Simulation summary

Crystal & Symmetry & System & Functional & Remark & Result \\
\hline
LaCu$_2$Si$_2$ & I4/mmm & no grain boundaries, completely diffuse surface scattering, orientation average & r2SCAN + a Boltzmann size-effect model & not checked against measurements; its bulk resistivity comes from a calculation that missed its lab check & square-wire resistivity at 295 K and 5 nm linewidth 42.5 micro-ohm cm; square-wire resistivity at 295 K and 10 nm linewidth 27.6 micro-ohm cm; square-wire resistivity at 295 K and 20 nm linewidth 20.0 micro-ohm cm; square-wire resistivity at 295 K and 50 nm linewidth 15.5 micro-ohm cm \\
MoB & I4$_1$/amd & (001)-oriented single crystal, current direction [100], completely diffuse boundary scattering at the surfaces & r2SCAN + a Boltzmann size-effect model & not checked against measurements; its bulk resistivity comes from a calculation that missed its lab check & square-wire resistivity at 295 K and 5 nm linewidth 30.1 micro-ohm cm; square-wire resistivity at 295 K and 10 nm linewidth 20.9 micro-ohm cm; square-wire resistivity at 295 K and 20 nm linewidth 16.2 micro-ohm cm \\
CaAg$_2$ & Imma & (010)-oriented single crystal, current direction [100], completely diffuse boundary scattering at the surfaces & r2SCAN + a Boltzmann size-effect model & not checked against measurements; its bulk resistivity comes from a calculation that missed its lab check & square-wire resistivity at 295 K and 5 nm linewidth 23.7 micro-ohm cm; square-wire resistivity at 295 K and 10 nm linewidth 14.8 micro-ohm cm; square-wire resistivity at 295 K and 20 nm linewidth 10.2 micro-ohm cm \\
YCoGe$_2$ & Cmcm & (101)-oriented single crystal, current direction [10$\bar{1}$], completely diffuse boundary scattering at the surfaces & r2SCAN + a Boltzmann size-effect model & not checked against measurements; its bulk resistivity comes from a calculation that missed its lab check & square-wire resistivity at 295 K and 5 nm linewidth 32.0 micro-ohm cm; square-wire resistivity at 295 K and 10 nm linewidth 23.5 micro-ohm cm; square-wire resistivity at 295 K and 20 nm linewidth 19.4 micro-ohm cm \\
monoclinic CoGe & - & (101)-oriented single crystal, current direction [010], completely diffuse boundary scattering at the surfaces & r2SCAN + a Boltzmann size-effect model & not checked against measurements; its bulk resistivity comes from a calculation that missed its lab check & square-wire resistivity at 295 K and 5 nm linewidth 10.9 micro-ohm cm; square-wire resistivity at 295 K and 10 nm linewidth 8.49 micro-ohm cm; square-wire resistivity at 295 K and 20 nm linewidth 7.29 micro-ohm cm \\